Sn(NMe2)4 adsorbed on bare W(110), coverage 0.88 per nm², intact | rev-vdW-DF2 (remark: the same calculation in r2SCAN+rVV10 missed its lab check; at best metastable, as a reacted form is lower in r2SCAN+rVV10) | binding energy to the surface (negative if bound) -3.25 eV